crystal  space group  method  remark  second-order elastic constant C44 [GPa]  ν (Hill average)  vL (polycrystal) [km s⁻¹]  polycrystalline transverse sound velocity [km s⁻¹]  Debye temperature derived from elastic moduli [K]
Nb5Ru3  P4/mmm  MACE-MPA-0 (machine-learned potential)  doubtful: the cell is unstable against strain in DFT  48.89  0.407  5.337  2.117  280.7